Computed values

transition-state theory on ωB97M-V//r²SCAN+rVV10 gives the etch step (*CH2)2(*O)SiF + HCl(g) → (*CH2)(*O)SiClF + *CH3 (HCl breaking the Si-C back bond; CH2 in place of two of the site's O neighbours) on OH-terminated α-cristobalite SiO2(101) (4.9 single silanols/nm²) (1.63 nm² cell) (remark: r2SCAN+rVV10 missed its lab check on barriers) a lg(r/s⁻¹) per free surface site at 25 °C, starting from the gas at a pressure of 1 Torr of -27.5, a lg(r/s⁻¹) per free surface site at 250 °C, starting from the gas at a pressure of 1 Torr of -14.8, a lg(r/s⁻¹) per free surface site at 600 °C, starting from the gas at a pressure of 1 Torr of -7.9, a log10 of the unimolecular rate constant in s⁻¹ at 25 °C, adsorbed state to transition state of -24.8, a log10 of the unimolecular rate constant in s⁻¹ at 250 °C, adsorbed state to transition state of -9.1 and a log10 of the unimolecular rate constant in s⁻¹ at 600 °C, adsorbed state to transition state of -0.7.
transition-state theory on RPBE//r²SCAN+rVV10 gives the etch step F2(g) → F (on a further Ge) + F (on its neighbour Ge and a further Ge), with the surface's Ge-Ge parted (the first reaction of F2 near the Si-Ge back bond of (*Ge)(*Si)SiF2; once the site has reacted with 1 F2) on Si0.5Ge0.5(100)-(2×1) with its dimer atoms each bearing one F (at a site where one Si atom starts bonded to F at 1.59, F at 1.59, Si at 2.34, Ge at 2.38 Å, 1.22 nm² cell) (remark: r2SCAN+rVV10 missed its lab check on barriers; another bond may react more easily; one random arrangement of the alloy; the saddle may be that of another motion) a lg(r/s⁻¹) per free surface site at 25 °C, starting from the gas at a pressure of 1 Torr of -2.3, a lg(r/s⁻¹) per free surface site at 250 °C, starting from the gas at a pressure of 1 Torr of 0.1 and a lg(r/s⁻¹) per free surface site at 600 °C, starting from the gas at a pressure of 1 Torr of 1.5.
transition-state theory on HSE06-D3(BJ)//r²SCAN+rVV10 with a ωB97M-V cluster correction gives the etch step (*Ge)2(*GeBr)GeBr + HBr(g) → (*Ge)2GeBr2 + *GeHBr (HBr breaking the Ge-Ge dimer bond) on Br/Ge(100)-(2×1) with Br-Ge-Ge-Br dimers (1.28 nm² cell) (remark: r2SCAN+rVV10 missed its lab check on barriers) a log10 of the rate of passage through the TS in s⁻¹ per free site from the gas-phase reactant at 1 Torr and 25 °C of -29.0, a log10 of the rate of passage through the TS in s⁻¹ per free site from the gas-phase reactant at 1 Torr and 250 °C of -15.3, a log10 of the rate of passage through the TS in s⁻¹ per free site from the gas-phase reactant at 1 Torr and 600 °C of -7.9, a common logarithm of the rate coefficient in s⁻¹ for crossing the barrier from the adsorbed state at 25 °C of -23.4 and a common logarithm of the rate coefficient in s⁻¹ for crossing the barrier from the adsorbed state at 250 °C of -8.6.
transition-state theory on HSE06-D3(BJ)//r²SCAN+rVV10 predicts that the reaction SiH3Cl(g) → SiH2Cl* + H* (dissociative adsorption) at neighbouring atoms of two dimers in one row (bare Si and bare Si) on clean Si(001)-2×1 (2.36 nm² cell) (remark: r2SCAN+rVV10 missed its lab check on barriers; the path was followed in a higher electronic state) has a log rate (base 10, s⁻¹ per free site) with the gas at 1 Torr as the initial state, at 400 °C of 3.2, a log rate (base 10, s⁻¹ per free site) with the gas at 1 Torr as the initial state, at 600 °C of 3.0, a log rate (base 10, s⁻¹ per free site) with the gas at 1 Torr as the initial state, at 800 °C of 2.9, a log rate (base 10, s⁻¹ per free site) with the gas at 1 Torr as the initial state, at 1000 °C of 2.9, a log10 of the rate coefficient in s⁻¹ for crossing the barrier out of the adsorbed state at 400 °C of 9.9 and a log10 of the rate coefficient in s⁻¹ for crossing the barrier out of the adsorbed state at 600 °C of 10.5.
transition-state theory on HSE06-D3(BJ)//r²SCAN+rVV10 gives the etch step (*N)2(*NH)Si(OH) + HCOOH(g) → (*N)(*NH)Si(OCHO)(OH) + *NH (HCOOH breaking the Si-N back bond (to *N)) on β-Si3N4(0001) with 6.0 NH2 and 6.0 NH per nm² (1.50 nm² cell) (remark: r2SCAN+rVV10 missed its lab check on barriers; a higher saddle may lie on the way) a log10 of the rate of passage through the TS in s⁻¹ per free site from the gas-phase reactant at 1 Torr and 25 °C of -20.6, a log10 of the rate of passage through the TS in s⁻¹ per free site from the gas-phase reactant at 1 Torr and 250 °C of -11.4, a log10 of the rate of passage through the TS in s⁻¹ per free site from the gas-phase reactant at 1 Torr and 600 °C of -6.3, a common logarithm of the rate coefficient in s⁻¹ for crossing the barrier from the adsorbed state at 25 °C of -20.2, a common logarithm of the rate coefficient in s⁻¹ for crossing the barrier from the adsorbed state at 250 °C of -6.3 and a common logarithm of the rate coefficient in s⁻¹ for crossing the barrier from the adsorbed state at 600 °C of 1.2.